Simulation summary

Si(111) with one H on each top Si atom, etch step H2O2(g) → H2O (near the surface, with no covalent bond to it) + O (on its neighbour Si and the site's own Si), with the surface's Si-Si (the named bond) parted (the first reaction of H2O2 near the Si-Si back bond of (*Si)3SiH), lateral cell area of 1.15 nm² by r2SCAN+rVV10 → zero-point vibrational energy correction to the adsorption energy before reaction 0.03 eV, zero-point energy correction to the reaction energy, from separated reactants to product 0.04 eV